Simulation summary

compound, space group, system, theory, remark, result
Ti₅Si, #65, -, r2SCAN+D3(BJ)-ATM+SOC, -, density of states within about 0.4 eV of the Fermi energy 1.140 states/eV per atom
Pd2InF8, C2/m, "neutral F vacancy (site 3 of 3), 33-atom cell", DFT (PBEsol), "doubtful: the average over energy may be far from the value at the Fermi level itself, and can even change the other way", density of states within about 0.4 eV of the Fermi energy 0.269 states/eV per atom
TiMoPd₆, #25, "neutral vacant palladium site (VPd) (site 3 of 4), supercell of 32 atoms", DFT (PBEsol), -, density of states within about 0.4 eV of the Fermi energy 0.691 states/eV per atom
SrY₂Al₉, #166, "neutral vacant strontium site (VSr), supercell of 48 atoms", r2SCAN meta-GGA, -, density of states within about 0.4 eV of the Fermi energy 0.412 states/eV per atom
Mg₁₃Ag₂, #2, "silver-site cadmium (CdAg), sublattice concentration 1/6", r2SCAN meta-GGA, -, density of states within about 0.4 eV of the Fermi energy 0.334 states/eV per atom
D03 Fe3Ga, Fm-3m, "Ni substituting for Fe (next to 8 Fe), 1 in 24", r2SCAN+rVV10, -, density of states within about 0.4 eV of the Fermi energy 0.789 states/eV per atom; spin polarisation in the vicinity of the Fermi level -57.42 %; total spin moment ms of the cell 58.77 μB; maximum atom-resolved spin moment 2.713 μB
LiCo₆Ge₆, #191, -, r2SCAN meta-GGA, -, density of states within about 0.4 eV of the Fermi energy 0.714 states/eV per atom
Mg4Zr8In19Pb, Cm, -, DFT (PBEsol), -, density of states within about 0.4 eV of the Fermi energy 0.459 states/eV per atom
SnGe₃, #5, "neutral vacant tin site (VSn) (site 1 of 2), supercell of 36 atoms", DFT-LDA, -, density of states within about 0.4 eV of the Fermi energy 0.242 states/eV per atom
HfZr2Ru3, P-3m1, -, HSE06 hybrid DFT, -, density of states within about 0.4 eV of the Fermi energy 0.177 states/eV per atom
HfFePd₆, #194, "palladium-site cobalt (CoPd) (site 2 of 2), sublattice concentration 1/24", r2SCAN meta-GGA, -, density of states within about 0.4 eV of the Fermi energy 0.458 states/eV per atom; spin polarisation in the vicinity of the Fermi level -31.74 %; total spin moment ms of the cell 18.77 μB; maximum atom-resolved spin moment 3.666 μB
LiCu₂Si, #225, "copper-site silver (AgCu), sublattice concentration 1/16", r2SCAN+rVV10, -, density of states within about 0.4 eV of the Fermi energy 0.208 states/eV per atom